Calculated properties

1. PbHgP<sub>2</sub>Se<sub>6</sub> in Pc: r²SCAN high-frequency dielectric constant ε<sub>∞</sub> 8.78, lowest optical phonon frequency at Γ 22 cm-1, maximum zone-center phonon frequency with LO-TO splitting 466 cm-1
2. NaAsSe<sub>2</sub> in C2/c: r²SCAN high-frequency dielectric constant ε<sub>∞</sub> 7.94, lowest optical phonon frequency at Γ 32 cm-1, maximum zone-center phonon frequency with LO-TO splitting 265 cm-1, average frequency of the IR-active modes 34 cm-1
3. LuAsO4 in I41/amd: r²SCAN high-frequency dielectric constant ε<sub>∞</sub> 3.43, lowest optical phonon frequency at Γ 94 cm-1, maximum zone-center phonon frequency with LO-TO splitting 942 cm-1
4. BaMoO<sub>4</sub> in P-6: r²SCAN high-frequency dielectric constant ε<sub>∞</sub> 3.45, lowest optical phonon frequency at Γ -324 cm-1, maximum zone-center phonon frequency with LO-TO splitting 881 cm-1
5. Na₂ZnGeS₄ in I4̄, No. 82: r²SCAN high-frequency dielectric constant ε<sub>∞</sub> 4.32, lowest optical phonon frequency 83 cm-1, maximum zone-center phonon frequency with LO-TO splitting 422 cm-1, in-phase vibration frequency of Na and its periodic replicas 157 cm-1
6. K<sub>2</sub>ScReO<sub>6</sub> in Fm-3m: r²SCAN high-frequency dielectric constant ε<sub>∞</sub> 5.07, lowest optical phonon frequency 145 cm-1, maximum zone-center phonon frequency with LO-TO splitting 894 cm-1, maximum principal refractive index n<sub>max</sub> 2.25, maximum principal-axis Born charge Z* for Sc 6.08 e
7. Ca2MgP2 in Pnma: r²SCAN high-frequency dielectric constant ε<sub>∞</sub> 7.22
8. KMgPO<sub>4</sub> in Pna2<sub>1</sub>: r²SCAN high-frequency dielectric constant ε<sub>∞</sub> 2.29